Simulation summary

Cu2CdGeTe4 (I-42m) was studied in r2SCAN+rVV10 shifted to the HSE06 gap, where its refractive index for 589 nm light polarised normal to the c axis equals 3.04 and its refractive index for 589 nm light polarised parallel to the c-axis equals 2.85. Ca3MgS4 (P4/mmm) was studied in r²SCAN, where its calculated band gap equals 2.80 eV. Within r2SCAN+U+rVV10, Tl2HgMnBr6 (P-1) is found to have a calculated band gap of 1.46 eV. Within r2SCAN+rVV10, NdTeCl (P4/nmm) (remark: 4f levels left out) is found to have a pressure coefficient of the band gap dE_g/dP of -39.3 meV/GPa, a calculated ∂Eg/∂(ln V) of 2.63 eV, a calculated V(∂Eg^dir/∂V) of 2.63 eV and a bulk modulus (K) of 66.9 GPa. Within r2SCAN+rVV10, Tl2PaCl7 (C2/c) is found to have a mean Tl Bader volume of 30.2 Å³, a mean Pa Bader volume of 17.4 Å³ and a mean Cl Bader volume of 27.9 Å³. Pb2(IO3)(PO4) (P21/c) was studied in r2SCAN + SOC, where its energy separation of the spin-split valence bands equals 0.00 meV, its k-linear spin-splitting coefficient of the valence band equals 0.00 eV Å, its magnitude of the conduction-band spin splitting equals 0.00 meV and its spin-splitting coefficient α for conduction electrons equals 0.00 eV Å. Within HSE, Sn3Se4 (C2/m) is found to have a calculated Eg^SOC of 0.00 eV. LiYSe2 (R-3m) was studied in GW (G0W0@r2SCAN), where its calculated Eg^dir equals 4.27 eV, its QP weight at the VBM equals 0.78, its spectral weight of the quasiparticle peak at the CBM equals 0.80, its calculated Eg^SOC equals 2.97 eV and its calculated minimum direct band gap with spin-orbit coupling equals 4.20 eV.